First-principles data

OH-terminated α-cristobalite SiO2(101), 4.9 single SiOH/nm², reaction O-TaCl4* + BEt3 → O-TaEtCl3* + BEt2Cl (ligand swap with a co-reactant; following O-H* + TaCl5 → O-TaCl4* + HCl; the grafted Ta is bonded to one O and one OH of the surface), 1.63 nm² cell; transition-state theory on r2SCAN+rVV10 (remark: not checked against measurements; a higher saddle may lie on the way); log10 of the rate constant of crossing the barrier in s⁻¹ (from the adsorbed state, 100 °C): -3.1; log10 of the rate constant of crossing the barrier in s⁻¹ (from the adsorbed state, 200 °C): 0.2; log10 of the rate constant of crossing the barrier in s⁻¹ (from the adsorbed state, 300 °C): 2.4; log10 of the rate constant of crossing the barrier in s⁻¹ (from the adsorbed state, 400 °C): 4.0